First-principles data

Within rev-vdW-DF2, the band of the Hf-Cl stretch of Cl bonded to Hf (the higher in wavenumber of 2 such; one mode per cell) at the reacting site after the step HfCl4 → HfCl3* + Cl* on bare GaAs(110) (1.4 nm² cell) (remark: not checked against measurements; the product may have lower forms) is found to have an out-of-plane IR intensity per cell of 24 km/mol.